First-principles data

[RPBE] Al3Pt2 (space group P-3m1), O at a vacancy of Pt near Pt on Al's site, replacing one 1a Al atom (remark: not checked against measurements): relative formation energy versus the interstitial O–Al vacancy complex, vacancy on the 1an Al site = -0.50 eV
[PBEsol on HSE06 geometries] SiO2 on 4H-SiC(1-100), interstitial C (charge -1; spin moment 1 μB; 1.1 Å into the amorphous SiO2 from the interface; nearest its centre are C at 0.0 Å, O at 1.2 Å and C at 1.5 Å) in a stack (remark: atoms' shifts narrowly missed their lab check; one small model of the interface; includes a wider rearrangement of the stack; atoms move off their sites): defect-induced initial-state O 1s core-level shift for one atom 1.2 Å from the defect center = -0.05 eV, defect-induced initial-state C 1s core-level shift for one atom 1.5 Å from the defect center = -1.18 eV, defect-induced initial-state O 1s core-level shift for one atom 2.7 Å from the defect center = -0.15 eV, defect-induced Si 2p core-level binding energy shift (initial-state approximation, mean of 2 atoms at 2.7 Å from the defect centre, lower-valued of 2 groups there) = -0.29 eV, initial-state Si 2p core-level shift (CLS) in binding energy due to the defect for a single atom at 2.7 Å from its centre (higher in value of 2 inequivalent sites there) = -0.12 eV, defect-induced initial-state O 1s core-level shift for one atom 2.8 Å from the defect center = -0.28 eV
[harmonic transition-state theory on RPBE//rev-vdW-DF2] decomposition of CH3CCH* to CH3CC* + H* over Al/Ni-terminated NiAl(110) in the presence of coadsorbed Al(CH3) (5.3 nm⁻²), 0.94 nm² cell (remark: the layer rearranges into a higher form than its reference, and a lower one may exist; any barrier to entering the layer is left out): log10(reaction probability per collision from the gas) at 300 °C, site blocking by the layer ignored = -12.8
[PBEsol] Ir (space group Fm-3m), solute Ag on the (111) surface, unreconstructed, with the B step (close-packed, with a triangular microfacet), on the vicinal (332) surface with terraces 12.5 Å wide, one Ag per 8.1 Å of step, with Ag as an adatom on the terrace, in an fcc hollow (remark: converged only to about 0.04 eV): work-function shift Δφ with respect to the clean surface = -0.62 eV